[r2SCAN+U shifted to the HSE06 gap] lithium lead tungsten fluoride LiPbWF8 (I-4): ordinary refractive index at 589 nm = 1.69, refractive index along the c axis at 589 nm = 1.76
[r2SCAN+rVV10 shifted to the HSE06 gap] GaPuCl5 (C2/c): refractive index along a* (λ = 589 nm) = 0.74, refractive index nb at 589 nm = 2.09, refractive index along the c axis at 589 nm = 2.21
[r2SCAN shifted to the HSE06 gap] zinc manganese sulfide Zn3MnS4 (Pmn2_1): refractive index n along [100] at λ = 589 nm = 2.37, refractive index nb at 589 nm = 2.36, refractive index along the c axis at 589 nm = 2.33
[r2SCAN+rVV10 shifted to the HSE06 gap] lanthanum scandium selenide La3ScSe6 (Pnnm): refractive index n along [100] at λ = 589 nm = 3.15, refractive index nb at 589 nm = 3.14, refractive index along the c axis at 589 nm = 3.17
[r2SCAN shifted to the HSE06 gap] Na3ReO4(OH)2 (P2_1/m): n at 589 nm along the indicatrix axis 19° from the crystallographic c axis = 1.84, refractive index nb at 589 nm = 1.89, refractive index at 589 nm for light polarized at 46° to a = 1.99
[r2SCAN shifted to the HSE06 gap + spin-orbit coupling] thallium lanthanum bismuth selenide Tl2LaBiSe4 (P2/m): n at 589 nm along the indicatrix axis 40° from the crystallographic c axis = 4.20, refractive index nb at 589 nm = 4.39, refractive index at 589 nm for light polarized at 22° to a = 4.36
[r2SCAN+U shifted to the HSE06 gap] LaCoTcO6 (P312): ordinary refractive index at 589 nm = 2.67, refractive index along the c axis at 589 nm = 2.45
[r2SCAN+rVV10 shifted to the HSE06 gap] gadolinium erbium chloride GdErCl6 (C2): index of refraction at 589 nm for light polarized perpendicular to the ab-plane = 1.70, refractive index n along [100] at λ = 589 nm = 1.73, refractive index nb at 589 nm = 1.74
[r2SCAN+rVV10 shifted to the HSE06 gap] C34H30O8 (P-1): n at 589 nm along the indicatrix axis 4° from the crystallographic c axis = 1.52, principal refractive index at 589 nm approximately along b* = 1.88, refractive index at 589 nm for light polarized at 22° to a = 2.58
[r2SCAN shifted to the HSE06 gap] thallium scandium molybdenum oxide TlScMo2O8 (P-3m1): ordinary refractive index at 589 nm = 1.98, refractive index along the c axis at 589 nm = 2.01
[r2SCAN+rVV10 shifted to the HSE06 gap] K2SrCeTe4 (P2/m): principal refractive index at 589 nm (axis close to the bc-plane normal) = 2.93, n at 589 nm along the indicatrix axis 8° from the crystallographic c axis = 2.91, refractive index nb at 589 nm = 3.26
[r2SCAN shifted to the HSE06 gap + spin-orbit coupling] BiMgAtO6 (P312): ordinary refractive index at 589 nm = 2.56, refractive index along the c axis at 589 nm = 2.39
[r2SCAN+rVV10 shifted to the HSE06 gap] K2CuHCl6 (P21/c): principal refractive index at 589 nm (axis close to the bc-plane normal) = 2.46, n at 589 nm along the indicatrix axis 5° from the crystallographic c axis = 2.78, refractive index nb at 589 nm = 2.99
[r2SCAN shifted to the HSE06 gap] thallium copper zirconium selenide TlCuZrSe3 (Cmcm): refractive index n along [100] at λ = 589 nm = 3.80, refractive index nb at 589 nm = 3.29, refractive index along the c axis at 589 nm = 4.13
[r2SCAN+rVV10 shifted to the HSE06 gap] C8H12N2S2Zn2 (Cmc2_1): refractive index n along [100] at λ = 589 nm = 2.03, refractive index nb at 589 nm = 1.89, refractive index along the c axis at 589 nm = 2.04
[r2SCAN+rVV10 shifted to the HSE06 gap] C14H18N2O (P-1): refractive index at 589 nm for light polarized at 44° to a = 1.56, n at 589 nm along the indicatrix axis 28° from the crystallographic c axis = 1.78, index of refraction at 589 nm along a principal axis tilted 29° from b = 2.15